{"formula": "Li5NBr2", "sg": "Immm", "xc": "DFT-r2SCAN", "rms displacement along one axis at 298 K (Li) [Å]": 0.158, "rms displacement along one axis at 298 K (N) [Å]": 0.109, "rms displacement along one axis at 298 K (Br) [Å]": 0.131}
{"formula": "YLa3O6", "sg": "R-3", "xc": "DFT-r2SCAN", "rms displacement along one axis at 298 K (La) [Å]": 0.071, "rms displacement along one axis at 298 K (Y) [Å]": 0.070, "rms displacement along one axis at 298 K (O) [Å]": 0.088}
{"formula": "MoUO5", "sg": "Pcca", "xc": "r2SCAN+U", "rms displacement along one axis at 298 K (U) [Å]": 0.057, "rms displacement along one axis at 298 K (Mo) [Å]": 0.062, "rms displacement along one axis at 298 K (O) [Å]": 0.095}
{"formula": "VTi7N8", "sg": "Fm-3m", "xc": "DFT-r2SCAN", "rms displacement along one axis at 298 K (Ti) [Å]": 0.057, "rms displacement along one axis at 298 K (V) [Å]": 0.058, "rms displacement along one axis at 298 K (N) [Å]": 0.057}
{"formula": "AlBa3N3", "sg": "P63/m", "xc": "DFT-r2SCAN", "rms displacement along one axis at 298 K (Ba) [Å]": 0.115, "rms displacement along one axis at 298 K (Al) [Å]": 0.108, "rms displacement along one axis at 298 K (N) [Å]": 0.125}
{"formula": "gamma-B", "xc": "DFT-r2SCAN", "rms displacement along one axis at 298 K (B) [Å]": 0.058}
{"formula": "luzonite-type Ga3InN4", "xc": "DFT-r2SCAN", "rms displacement along one axis at 298 K (In) [Å]": 0.063, "rms displacement along one axis at 298 K (Ga) [Å]": 0.061, "rms displacement along one axis at 298 K (N) [Å]": 0.065}
{"formula": "ZrHfS6", "sg": "Pm", "xc": "r2SCAN+rVV10", "rms displacement along one axis at 298 K (Hf) [Å]": 0.078, "rms displacement along one axis at 298 K (Zr) [Å]": 0.078, "rms displacement along one axis at 298 K (S) [Å]": 0.095}
{"formula": "Ga8As7N", "sg": "F-43m", "xc": "DFT-r2SCAN", "rms displacement along one axis at 298 K (Ga) [Å]": 0.092, "rms displacement along one axis at 298 K (As) [Å]": 0.085, "rms displacement along one axis at 298 K (N) [Å]": 0.085}
{"formula": "CrMnLaSr3O8", "sg": "Amm2", "xc": "r2SCAN+U", "rms displacement along one axis at 298 K (Sr) [Å]": 0.071, "rms displacement along one axis at 298 K (La) [Å]": 0.068, "rms displacement along one axis at 298 K (Mn) [Å]": 0.053, "rms displacement along one axis at 298 K (Cr) [Å]": 0.055, "rms displacement along one axis at 298 K (O) [Å]": 0.082}
{"formula": "ZrY2O5", "sg": "Pnma", "xc": "DFT-r2SCAN", "rms displacement along one axis at 298 K (Y) [Å]": 0.061, "rms displacement along one axis at 298 K (Zr) [Å]": 0.053, "rms displacement along one axis at 298 K (O) [Å]": 0.070}
{"formula": "WTaMnO6", "sg": "P42nm", "xc": "r2SCAN+U", "rms displacement along one axis at 298 K (Mn) [Å]": 0.078, "rms displacement along one axis at 298 K (Ta) [Å]": 0.063, "rms displacement along one axis at 298 K (W) [Å]": 0.058, "rms displacement along one axis at 298 K (O) [Å]": 0.077}
{"formula": "CuGa3As2Te2", "sg": "P-4m2", "xc": "r2SCAN+rVV10", "rms displacement along one axis at 298 K (Cu) [Å]": 0.120, "rms displacement along one axis at 298 K (Ga) [Å]": 0.098, "rms displacement along one axis at 298 K (As) [Å]": 0.089, "rms displacement along one axis at 298 K (Te) [Å]": 0.096}
{"formula": "NaLi3Si6", "sg": "Pnma", "xc": "DFT-r2SCAN", "rms displacement along one axis at 298 K (Na) [Å]": 0.142, "rms displacement along one axis at 298 K (Li) [Å]": 0.144, "rms displacement along one axis at 298 K (Si) [Å]": 0.088}
{"formula": "Mg6SeS5", "sg": "C2/m", "xc": "DFT-r2SCAN", "rms displacement along one axis at 298 K (Mg) [Å]": 0.096, "rms displacement along one axis at 298 K (Se) [Å]": 0.079, "rms displacement along one axis at 298 K (S) [Å]": 0.082}
{"formula": "Tm2S3", "sg": "R-3c", "xc": "DFT-r2SCAN", "rms displacement along one axis at 298 K (Tm) [Å]": 0.087, "rms displacement along one axis at 298 K (S) [Å]": 0.095}